Compound & Space group & Case & Functional & Remark & Result & experimental value \\
\hline
LiBiO3 (lithium bismuthate) & Pccn, orthorhombic & - & r²SCAN & - & B0 99 GPa & - \\
Ba4Ce4O13 & Pm, monoclinic & - & HSE & - & calculated direct band gap 4.04 eV; bandgap calculated with spin–orbit coupling (SOC) 3.80 eV & - \\
ordered Mg0.75Hg0.25Se & P-43m, cubic & - & r2SCAN+rVV10 & - & magnetization M 0.00 Bohr magnetons per atom & - \\
BaCuO2 & P4/mmm & - & r2SCAN+U & - & magnetization M 0.00 Bohr magnetons per atom & - \\
Ag (metallic silver) & Cm, monoclinic & - & r2SCAN+rVV10 & - & density ρ 10.19 g/cc; energy relative to the most stable decomposition products 56 meV/atom; atomization energy per atom 3.11 eV atom⁻¹; electronic density of states at the Fermi level N(EF) 0.24 per eV per atom & Ag (Fm-3m): density = 10.5 g/cm³ (bulk), cohesive energy = 2.95 eV per atom (0 K) \\
SnO & Pca21 & (010) surface & r²SCAN & - & ionisation energy 5.18 eV & SnO (P4/nmm): ionisation energy = 4.65 eV (film, p-type, measured in air, photoelectron spectroscopy in air) \\
Zr5N6 & P-3m1, trigonal & compare: mixture & RPBE & - & V0 (RPBE) 12.59 Å³ per atom; E_form (GGA-RPBE) -1.369 eV atom⁻¹ & - \\
Ru2Ir3ZnAlSi3 & C2/m & - & r²SCAN & - & density ρ 12.31 g/cc; energy relative to the most stable decomposition products 96 meV/atom; atomization energy per atom 5.89 eV atom⁻¹; electronic density of states at the Fermi level N(EF) 0.25 per eV per atom & - \\
MoPt2P7F24 & R3m, rhombohedral & - & r2SCAN+rVV10 & - & enthalpy of formation -2.41 eV atom⁻¹ & - \\
Ni16Fe7B6 (111) & F-43m, cubic & - & r²SCAN & on the FeNi side of (111), with the saddle 0.16 eV below the gas & kinetic barrier to dissociative adsorption of H2O gas with the r2SCAN meta-GGA 0.00 eV & - \\
orthorhombic caustic soda (010) & - & - & r2SCAN+rVV10 & - & surface energy 0.16 J m-2 & - \\
Cu23Yb6 & Fm-3m, cubic & - & r²SCAN & - & enthalpy of formation -0.15 eV atom⁻¹ & - \\
Au3NbTe4 & P-43m & interstitial H & r2SCAN+rVV10, against HSE06's band edges & - & donor ionization energy 1.21 eV; acceptor ionization energy 0.36 eV; energy separation between the deepest defect level and the nearest band edge 0.36 eV; formation energy of H_i⁺ at the VBM 1.45 eV & - \\
ZrAgCsS3 & Cmcm, orthorhombic & - & r2SCAN+rVV10 & - & shear elastic modulus 27 GPa; Young's modulus 66 GPa & - \\
VSbI2 & P-3m1 & (0001) surface & r2SCAN+rVV10 & - & surface energy 0.12 J m-2 & - \\
CuSe2O7 (110) & C2/c, monoclinic & - & r2SCAN+U+rVV10 & - & surface energy 0.23 J m-2 & - \\
Ni8Ru & I4/mmm & - & r²SCAN & - & enthalpy of formation 0.04 eV atom⁻¹ & - \\
ZrZnK2Se3S & Cm, monoclinic & - & r²SCAN & - & magnetization M 0.00 Bohr magnetons per atom & - \\
VP2O7 & I212121, orthorhombic & - & r2SCAN+U & - & maximum on-site magnetic moment 0.72 μ_B; saturation magnetization 0.00 T; energy change from FM to the most stable non-FM ordering -1 meV per magnetic atom & - \\
OsPd8Au3Sn12 & P2/m & - & r²SCAN & - & density ρ 10.24 g/cc; energy relative to the most stable decomposition products 44 meV/atom; atomization energy per atom 4.09 eV atom⁻¹; electronic density of states at the Fermi level N(EF) 0.40 per eV per atom & - \\
ordered K0.5Na0.5Ba2IrO6 & P-1, triclinic & - & r²SCAN & - & enthalpy of formation -1.93 eV atom⁻¹ & - \\
Al2Hg3Mg2Li2S9 & P1, triclinic & - & HSE & - & calculated direct band gap 2.90 eV & - \\
V8Mg7O15 & Immm, orthorhombic & - & r²SCAN & - & shear elastic modulus 116 GPa; Young's modulus 286 GPa & - \\
SnMn6O8 & Fm-3m, cubic & - & r²SCAN & - & maximum on-site magnetic moment 4.21 μ_B; saturation magnetization 0.00 T; energy change from FM to the most stable non-FM ordering -90 meV per magnetic atom & - \\